compound, space group, system, method, remark, strain component in the direction normal to (001) [%]
Br2 Cs1 F1, "P4/mmm, #123", +1% biaxial strain in the (001) plane, DFT-r2SCAN, -, -0.147
alpha-beryllium sulfate, -, -1.2% biaxial strain in the (001) plane, DFT-PBEsol, -, 0.668
NaAlSi, P4/nmm, -1% biaxial strain in the (001) plane, DFT-PBEsol, -, 0.575
anatase titanium dioxide, -, +1% biaxial strain in the (001) plane, DFT-PBEsol, -, -1.460
Al1 Ga2 N3, "I-4m2, #119", -1% biaxial strain in the (001) plane, DFT-PBEsol, -, 1.118
ordered Sc₀.₅In₀.₅N, "P4/mmm, #123", -2% biaxial strain in the (001) plane, DFT-PBEsol, -, 1.721
rutile ruthenium dioxide, -, +3% biaxial strain in the (001) plane, DFT-PBEsol, -, -2.460
ordered Sn₀.₂₅Si₀.₇₅, "P-4m2, #115", +0.75% biaxial strain in the (001) plane, DFT-r2SCAN, -, -0.588
γ-TiAl, P4/mmm, -1.5% biaxial strain in the (001) plane, DFT-PBEsol, -, 1.533
As2 B1 Ga1, "P-4m2, #115", +2% biaxial strain in the (001) plane, DFT-PBEsol, -, -1.406
B2 N1 P1, "P-4m2, #115", -1% biaxial strain in the (001) plane, DFT-r2SCAN, -, 0.474
CuAu-ordered InGaP2, P-4m2, -1% biaxial strain in the (001) plane, DFT-PBEsol, -, 0.992
Ge2SiC, P-4m2, -1.5% biaxial strain in the (001) plane, DFT-r2SCAN, -, 0.963
CuAu-ordered Ga2PAs, P-4m2, +2.25% biaxial strain in the (001) plane, DFT-PBEsol, -, -2.097
LiBSiO4, I-4, -0.8% biaxial strain in the (001) plane, DFT-PBEsol, -, 0.708
C2 Hf1 Si1, "P-4m2, #115", +1% biaxial strain in the (001) plane, DFT-r2SCAN, -, -0.873
B1 Ca3 N3, "P4/mmm, #123", -2.4% biaxial strain in the (001) plane, DFT-PBEsol, -, 1.690
InAlSb2, P-4m2, -2.25% biaxial strain in the (001) plane, DFT-PBEsol, -, 2.367
ordered Ga₀.₅Al₀.₅P, "P-4m2, #115", +1% biaxial strain in the (001) plane, DFT-PBEsol, doubtful, -0.986
TiAl3-type NbGa₃, -, -0.75% biaxial strain in the (001) plane, DFT-PBEsol, -, 0.315
diplatinum silicide, "I4/mmm, #139", +3% biaxial strain in the (001) plane, DFT-PBEsol, -, -6.029
bismuth oxyselenide, "I4/mmm, #139", +0.75% biaxial strain in the (001) plane, DFT-PBEsol, -, -0.559
zinc telluride, "F-43m, #216", -0.5% biaxial strain in the (001) plane, DFT-PBEsol, doubtful, 0.578
ScAlN2, P-4m2, -1.6% biaxial strain in the (001) plane, DFT-PBEsol, -, 1.920